DFT results

With optB88-vdW//r2SCAN+rVV10, we obtain for the reaction [C2H3O2]* + MoCl5 → Cl* + [C2H3O2]MoCl4* at a full inhibitor layer of acetic acid (bound by AcOH + OH* → C2H3O2* + H2O; 3.9 per nm²) on a-Ta$_2$O$_5$ (4.7 OH/nm²) (1.27 nm² supercell) (remark: not checked against measurements; from a constrained structure, not a true saddle; one patch of a glass that a learned potential made; the slab has a lower form) a transition-state energy relative to the separated reactants of -0.95 eV and an activation energy E$_a$ referenced to the adsorbed state of 0.56 eV.